W on Ga's site with added H near the interface of amorphous Al2O3 on β-Ga2O3(-201) (site 2.3 Å deep in the β-Ga<sub>2</sub>O<sub>3</sub> layer from interface 1) was studied in HSE (remark: one site in one model; the passivant doesn't stay bonded at the defect; its depth differs with its charge; not checked against measurements), where its (+4/+3) trap energy level above the β-Ga<sub>2</sub>O<sub>3</sub> valence band (E<sub>T</sub> − E<sub>V</sub>) equals 2.34 eV and its (+3/+2) trap energy level above the β-Ga<sub>2</sub>O<sub>3</sub> valence band (E<sub>T</sub> − E<sub>V</sub>) equals 3.10 eV.

Within r²SCAN, an O atom (bonded to 3 Ga at 1.79 to 1.95 Å) in amorphous Ga2O3 (defect-free, quenched sample 8) (remark: such values missed their lab check; a learned potential made the glass) is found to have a ¹⁷O C_Q of 5.07 MHz and a quadrupolar asymmetry parameter η<sub>Q</sub> of 0.30.